GaAs:Mg (F-43m, N_Mg = 8.1×10²⁰ cm⁻³, 3.7% of Ga sites), neutral dopants in a periodic supercell, undoped r2SCAN lattice parameters, without SOC by TASK on r²SCAN geometries (remark: not checked against measurements) => calculated band gap of the pristine host 1.543 eV
Si3Ge (P-4m2) doped with arsenic to 1.9×10²⁰ cm⁻³ (1.56% of the germanium sites), periodically doped ordered alloy, neutral impurities, r2SCAN cell parameters from before doping, excluding SOC by TASK on r²SCAN geometries (remark: not checked against measurements) => calculated band gap of the pristine host 0.757 eV
R3m InGaZnO4 with 25% of the In atoms replaced by Hf (3.1×10²¹ cm⁻³), layered Ga/Zn ordering, periodically repeated neutral impurities, r2SCAN lattice of the pure host crystal, spin-orbit coupling not included by LAK on r²SCAN geometries (remark: not checked against measurements) => calculated band gap of the pristine host 1.981 eV
MoSe2 (2H polytype, P63/mmc) containing 6.7×10²⁰ N atoms per cm³ on 2.08% of its Se lattice sites, layered bulk, periodic dopants (q = 0), undoped r2SCAN+rVV10 cell, w/o SOC by r²SCAN on r²SCAN+rVV10 geometries (remark: not checked against measurements) => calculated band gap of the pristine host 0.998 eV